First-principles data

| Crystal | Case | Theory | Remark | C_Q(¹⁷O) [MHz] |
|---|---|---|---|---|
| amorphous phase of InGaZnO₄ (270 K/ps quench) | O atom (bonded to 3 In and 1 Ga; 2.78 Å from the defect) at interstitial H (charge -1; as H on metal; nearest metals Zn at 1.7 Å, In at 1.9 Å, Zn at 2.6 Å, Ga at 2.8 Å and Ga at 3.0 Å) | HSE06 on r2SCAN geometries | such values missed their lab check; a learned potential made the glass; usually not the lowest form at this charge | -2.97 |